Computed values

[HSE06 hybrid DFT] MgO, Hf-on-Mg substitution, charge 0, spin 1, about C2h symmetry, nucleus: Mg with 6 O at 2.10 to 2.18 Å, 2.95 Å from the atom with the most spin, mean of 2 alike: C_Q(²⁵Mg) = -2.46 MHz, asymmetry parameter of the electric-field-gradient (EFG) tensor = 0.29, spin density integrated over the atom's Voronoi cell = 0.044 electrons, s contribution to the site's PAW-sphere spin magnetisation = 0.002 electrons, p-orbital spin population in the atom's PAW sphere = 0.002 electrons, N_d↑ − N_d↓ in the atom's PAW sphere = 0.003 electrons
[TASK] N on O's site with added F near the interface of amorphous SiO2 on amorphous InGaZnO4, 6.5 Å into the amorphous InGaZnO4 from interface 1 (remark: one site in one model; a metastable level in HSE06; includes a wider rearrangement of the stack; its depth differs with its charge; the same calculation in HSE06 missed its lab check): (0/-1) charge transition level above the a-InGaZnO4 VBM = 1.13 eV
[rev-vdW-DF2] Rh(acac)(cod) adsorbed on Rh(211) precovered with 7.3 CO per nm², 1.78 nm² cell, acac: acetylacetonate, cod: 1,5-cyclooctadiene (remark: this method missed its lab check on clean surfaces): binding energy to the surface (negative if bound) = -2.04 eV, ΔΔE_ads vs. clean surface (positive = weaker binding) = 1.47 eV
[r²SCAN ΔSCF on r²SCAN+rVV10 geometries] HfO2(-111) (monoclinic, clean surface), O atom (bonded to H and C, and to Hf of the surface; donating an H bond to O) of intact adsorbed EtCOOH, coverage 0.76 per nm² (remark: not checked against measurements; at best metastable, as a reacted form is lower; a bond of the surface opens): core-level O 1s binding-energy shift (relative to O bonded to H and C in gaseous EtCOOH) = -2.30 eV, initial-state part of the O 1s shift (relative to O bonded to H and C in gaseous EtCOOH) = -0.10 eV, final-state (screening) part of the O 1s shift (relative to O bonded to H and C in gaseous EtCOOH) = -2.20 eV
[HSE06-D3(BJ)//r²SCAN+rVV10 with a CCSD(T) cluster correction] H-Si(111) surface, reaction Cl(g) + H* → HCl(g) (abstraction by a radical) at a surface Si atom, 1.15 nm² cell (remark: not checked against measurements; other bonds change too): ΔE from infinitely separated reactants to infinitely separated products = -0.96 eV, relative energy of the adsorbed product state before desorption (separated reactants = 0) = -1.09 eV, gaseous product desorption energy = 0.13 eV
[optB88-vdW//rev-vdW-DF2] the reaction Ru(Me-amd)2(CO)2* → Ru(CH3NC(CH3)NCH2)(Me-amd)(CO)2* + H* on Ru(0001) precovered with 13.2 Al per nm², 1.59 nm² cell, Me-amd: N,N'-dimethylacetamidinate (remark: the same calculation in rev-vdW-DF2 missed its lab check on clean surfaces' barriers; the barrier may be too high, as the path starts above the reactants' lowest state; the surface itself rearranges; the layer rearranges into a higher form than its reference, and a lower one may exist; the search may have missed a lower arrangement of the layer): forward barrier E_a,fwd, referenced to the adsorbed reactant = 2.18 eV, E_a,app (from the gas-phase reactant) = 0.15 eV
[ωB97M-V/SMD//B3LYP-D4] cleavage of the Al–N bond by aqueous OH⁻ in the Al(OH)F(H2O)-NHAl(OH)2(H2O) cluster model of AlN, 3 further explicit waters, etchant at 1 mol/L, hydrolysis (remark: this method missed its lab check; the metal has fewer neighbors than in many solids, so may react far more easily than its film; the metal may hold too few waters; ωB97M-V's barriers on metals are below measured ones; forms with a further bridge, which can be much lower, were left out): contribution of the gas-phase electronic energy to Δ‡G at T = 25 °C = 60.5 kJ/mol, implicit-solvent correction to the activation free energy at 25 °C = -7.3 kJ/mol, zero-point correction to the Gibbs free energy barrier at 25 °C = -8.7 kJ/mol, thermal enthalpy part of the Gibbs energy barrier at 25 °C = -1.3 kJ/mol, −TΔS contribution to ΔG‡ at 25 °C = 3.1 kJ/mol
[harmonic transition-state theory on rev-vdW-DF2] reaction N2H4* → 2 NH2* on Ir(211) precovered with 1.6 (EtCp) per nm², 1.82 nm² cell (remark: this method missed its lab check on clean surfaces' barriers; any barrier to entering the layer is left out): log10 of the reactive sticking coefficient at 300 °C, neglecting site blocking by the layer = 0.0
[LAK on r²SCAN geometries] amorphous In-Ga-Zn oxide (In:Ga:Zn = 2:3:1), O atom (bonded to 2 In, 1 Ga and 1 Zn; 3.17 Å from the defect) at an O vacancy with one H 4.2 Å away (charge -1; as H on metal; the missing O was bonded to 2 In and 2 Ga; the metals nearest to the vacant site are In at 1.6 Å, Zn at 1.8 Å, Ga at 1.9 Å, Ga at 3.1 Å and Ga at 3.6 Å) (remark: such values missed their lab check; a learned potential made the glass; it may ionize in a larger cell; metals trap two of the electrons, and in HSE06 such forms are almost never as stable as charge +1): NQCC C_Q for ¹⁷O = -2.42 MHz
[HSE06-D3(BJ)//r²SCAN+rVV10] amorphous SiO2 surface with 4.1 OH groups per square nanometer, reaction O-H* + O-As(NMe2)2* → (O)2As(NMe2)* + HNMe2 (later ligand exchange; following O-H* + As(NMe2)3 → O-As(NMe2)2* + HNMe2; the grafted As is bonded to one O of the surface), 1.45 nm² cell (remark: one patch of a glass that a learned potential made): calculated thin-slab band gap including surface states before the reaction = 5.34 eV, top of the slab's occupied states referenced to vacuum before the step = -6.55 eV, slab ε_LUMO referenced to the vacuum level (before reaction) = -1.21 eV, calculated E_LUMO − E_HOMO of the thin slab after the step (surface states counted, any volatile product removed) = 5.20 eV, vacuum-aligned highest occupied eigenvalue of the slab in the final state without any gas-phase product = -6.69 eV, lowest unoccupied orbital energy of the slab on the vacuum scale after the step, once any gaseous product has left = -1.50 eV
[DFT (PBEsol)] a 3-atom In cluster on monolayer MoTe2, unreacted with the surface (remark: the same calculation in r2SCAN+rVV10 missed its lab check): E(heaped or upright) − E(flat-lying) = 0.42 eV
[optB88-vdW//rev-vdW-DF2] H2O* on Al/Cu-terminated η2-CuAl(001), Miller indices in the b < c < a setting (remark: the same calculation in rev-vdW-DF2 missed its lab check): binding energy to the surface (negative if bound) = -0.76 eV
[optB88-vdW on rev-vdW-DF2 geometries] uncoated NiAl(110) substrate, ordered monolayer of the sulfonic acid C6H6O3S (R-SO3H → RSO3* + ½ H2, R = phenyl), 3.46 molecules per nm², 2 per cell (remark: this kind of calculation missed its lab check; such changes were mostly too negative; noisy by about 0.05 eV): work function shift relative to the uncoated surface = -1.25 eV
[HSE06 hybrid DFT] Zn7MgSe8 [F-43m], Cr in an interstitial position, an ordered alloy (remark: a lower state may be missing; a further charge may be stable; this method missed its lab check): highest stable charge state = 2 e, lower limit of the stable charge states = 0.00 e
[PBEsol on r²SCAN geometries] single La impurity in porous organosilicate glass (SiCOH) with methyl groups numbering two-thirds of the Si atoms, mean over cells' lowest sites (remark: not checked against measurements; the glass is a bond-switching model): (2+/1+) CTL above the VBM = 1.01 eV, (1+/0) CTL above the VBM = 4.63 eV
[DD-PBE0 on HSE06 geometries] hexagonal La2O3 [P-3m1], Sc on La's site, charge -1, spin 1/2, about Cs symmetry, nucleus: Sc with 4 O at 2.00 to 2.02 Å, part of the defect, 3.52 Å from the atom with the most spin (remark: transition-metal guests' couplings missed their lab check; the cell is far too small for this state): isotropic ⁴⁵Sc hyperfine coupling constant A_iso = 11.8 MHz, ⁴⁵Sc dipolar hyperfine coupling constant T (A_∥ = a_iso + 2T) = -0.52 MHz
[DLPNO-CCSD(T)/CBS//B3LYP-D4 plus ωB97M-V/SMD solvation] aqueous cleavage of the Si-O bond of SiH2(SiH3)-OH (a cluster model of silicon) by acid hydrolysis with H3O⁺, 3 further explicit waters, etchant at 1 mol/L, associative path (remark: this method missed its lab check; in ωB97M-V/SMD it lies below a neighboring minimum, so is no barrier from that side; probably too high, as the hydronium must stay beside the bond): G(TS1) − G(separated reactants) for Si–O bond formation with H transfer at 25 °C = 44.9 kJ/mol, ΔG(separated reactants → TS2) for Si–O bond cleavage with transfer of hydrogen at 25 °C = 51.9 kJ/mol
[r²SCAN+rVV10//rev-vdW-DF2] W(CH3)6* splitting into W(CH3)5* and CH3* on the (112) facet of tetragonal WSi2, Si-terminated, with 14.5 Si per nm² preadsorbed, 1.24 nm² cell (remark: the same calculation in rev-vdW-DF2 missed its lab check on clean surfaces' barriers; the search may have missed a lower arrangement of the layer; it binds differently on the clean surface): difference in gas-referenced transition-state energy between the covered and clean surfaces (covered − clean) = 0.56 eV
[r2SCAN meta-GGA] amorphous InGaZnO4 quenched at 3 K/ps, Ga atom (bonded to 4 O; to 5 O without the defect; 3.20 Å from the defect) at an O vacancy holding one H (charge -1; as H on metal; the missing O was bonded to 1 In, 1 Ga and 2 Zn; nearest metals Zn at 1.3 Å, Ga at 1.9 Å, Zn at 1.9 Å, In at 2.6 Å and Ga at 3.2 Å) (remark: such values missed their lab check; a learned potential made the glass; it may ionize in a larger cell; metals trap two of the electrons, and in HSE06 such forms are almost never as stable as charge +1): ⁷¹Ga NMR quadrupolar coupling parameter C_Q = -17.4 MHz, EFG tensor asymmetry = 0.69
[r2SCAN meta-GGA] amorphous oxide with a metal composition of In:Ga:Zn = 2:1:2, O atom (bonded to 1 In and 2 Zn; 3.78 Å from the defect) at an O vacancy with one H 3.5 Å away (charge -1; as H on metal; the missing O was bonded to 2 In and 1 Zn; the metals nearest to the vacant site are In at 1.6 Å, Zn at 1.7 Å, Zn at 1.8 Å, In at 3.6 Å and Zn at 4.0 Å) (remark: not checked against measurements; a learned potential made the glass; metals trap two of the electrons, and in HSE06 such forms are almost never as stable as charge +1; without the cell's charged background, about 0.2 eV higher per unit of positive charge; with the core hole its sign may differ): initial-state chemical shift of the O 1s binding energy from its mean in the defect-free film = -0.43 eV, O 1s binding energy shift in the initial-state approximation, relative to the same atom without the defect = 0.07 eV
[r2SCAN meta-GGA] PbZrO3 [Pbam], Re on Pb's site, on the 4h site with 8 O neighbours at a mean 2.73 Å: d_min(Re–O), q = -2 = 2.07 Å, rhenium displacement from the lattice site in the -2 charge state = 1.48 Å, d_min(Re–O), q = -3 = 2.14 Å, rhenium displacement from the lattice site in the -3 charge state = 1.48 Å
[binary-encounter-Bethe (BEB) theory on G0W0 levels//ωB97X-D3(BJ)] gaseous Si(OH)2(OMe)2, name: dihydroxydimethoxysilane (remark: this method missed its lab check): maximum total EI cross section = 15.9 Å²
[HSE06 on r²SCAN+rVV10 geometries] GaN (wurtzite), Sr content 8.33% and Si content 8.33% of cation sites, stress-free, one quasi-random Ga40Sr4Si4N48 cell, lowest unconstrained path found for polarization reversal in 48 formula units (remark: not checked against measurements): barrier height for polarization switching = 84.1 meV per formula unit
[r²SCAN with HSE06 band edges] ZrSiO4 [I41/amd], interstitial Co (remark: a lower state may be missing; the carriers may be the host's own; a charge may not be stable; a further charge may be stable): lower limit of the stable charge states = -3 e
[PBEsol ΔSCF on r²SCAN+rVV10 geometries] bare InP (110) substrate, C atom (bonded to H and 2 C; one of 3 alike) of intact adsorbed pyridine, coverage 0.68 per nm² (remark: its lab check passed, but had no case like this; less sure, as electrons probably drifted into a level that the hole pulls down): C 1s binding energy (referenced to the vacuum level of the adsorbate-free surface, calibrated to one measured line) = 290.39 eV
[r²SCAN on HSE06 geometries] monoclinic ZrO2, Ti-on-Zr substitution paired with an Y-on-Zr substitution, charge 0, spin 1/2, about C1 symmetry, nucleus: O with 3 Zr at 2.06 to 2.15 Å, 2.7 Å from the atom with the most spin (remark: a lower, rearranged state exists; in a test radical the isotropic part was over 25% off the all-electron value): isotropic ¹⁷O hyperfine constant A_iso = -6.36 MHz, A_dip(¹⁷O) (A∥ = A_iso + 2A_dip) = -6.21 MHz
[PBEsol on HSE06 geometries] hafnon (HfSiO4), Sc-on-Hf substitution, charge 0, spin 1/2, about C1 symmetry, nucleus: O with 1 Si at 1.67 Å, 1 Hf at 2.16 Å and 1 Sc at 2.71 Å, with the most spin (remark: a lower, rearranged state exists): isotropic ¹⁷O hyperfine constant A_iso = -21.1 MHz, A_dip(¹⁷O) (A∥ = A_iso + 2A_dip) = -61.0 MHz, e²qQ/h for ¹⁷O = -5.61 MHz, spin density integrated over the atom's Voronoi cell = 0.401 electrons
[PBEsol ΔSCF on HSE06 geometries] non-crystalline Al2O3 layer over a non-crystalline In3GaZn2O8 underlayer, O atom (bonded to 1 Ga at 1.91 Å, 1 Zn at 1.94 Å and 1 In at 2.24 Å; 3.0 Å from the defect's centre; 2.6 Å into the amorphous In3GaZn2O8 from the interface) at an O vacancy with added N (charge +1; 0.1 Å into the amorphous In3GaZn2O8 from the interface) in a stack (remark: atoms' shifts narrowly missed their lab check; one small model of the interface): O 1s CLS vs. mean BE inside defect-free a-In3GaZn2O8 = 0.25 eV, O 1s binding energy shift due to initial-state effects, relative to the line averaged over the interior of the amorphous In3GaZn2O8 before the defect is introduced = 0.27 eV, core-hole screening part of the oxygen 1s XPS peak shift from the mean position inside the defect-free amorphous In3GaZn2O8 layer = -0.02 eV
[r²SCAN with a full core hole] amorphous Ga-Zn oxide (Ga:Zn = 1:1), mean spectrum of 8 random O atoms, defect-free, quenched sample 8, 1 eV broadening, energy scale calibrated to ZnO's measured peak (remark: not checked against measurements; a learned potential made the glass): peak photoabsorption cross section in the single-peaked O K-edge spectrum = 1.26 Mb
[PBEsol ΔSCF on r²SCAN+rVV10 geometries] clean (11-20) surface of the 4H polytype of SiC, In atom (in CH3In; bonded to C, and to C and Si of the surface) of reacted InMe3 (split into CH3In (on C and Si), CH3 (on Si) and CH3 (on C)), coverage 0.93 per nm² (remark: its lab check passed, but had no case like this; its calibration, in a metal, may not carry over; other products may be lower): In 3d5/2 binding energy (referenced to the vacuum level of the adsorbate-free surface, calibrated to one measured line) = 449.46 eV
[DD-r²SCAN] sinoite (Si2N2O), vanadium-on-Si substitution, in its lowest form at each charge (remark: not checked against measurements): (0/1−) CTL above the VBM = 3.83 eV, shift per unit pressure of the (0/-1) defect level measured from the valence band edge, E_T − E_V = 36 meV/GPa, d(E_C − E_T)/dp, 0/-1 level = 27 meV/GPa
[HSE06 (relaxed in HSE06)] H interstitial in amorphous In-Hf-O (In:Hf = 5:1), 155-atom sample no. 4, Fermi level at the conduction band minimum, against ½H2 (remark: a learned potential made the glass; the activation energy is too high, to judge by measurements on In-Ga-Zn oxides): sum of the lowest formation energy and the long-range migration barrier, charge +1 = 0.21 eV